r²SCAN on HSE06 geometries run on AlN (aluminum nitride), C(N)–C(N), charge +3, spin 1/2, about Cs symmetry, nucleus: Al with 3 N at 1.81 to 2.19 Å, 2 C at 1.93 to 2.24 Å and 2 Al at 2.61 Å, 2.24 Å from the atom with the most spin (remark: the isotropic part lacks core polarization) finished: ²⁷Al Fermi contact coupling A_iso = 151 MHz, ²⁷Al dipolar hyperfine coupling b (A∥ = a_iso + 2b) = 14.9 MHz